DFT results

Sn2TiSe6 in No. 12, 2D slab, 1L by LDA → work function 5.85 eV
AlAuS2(10-10) surface in No. 166, 10.2-Å-thick slab by PBEsol → electron affinity 5.67 eV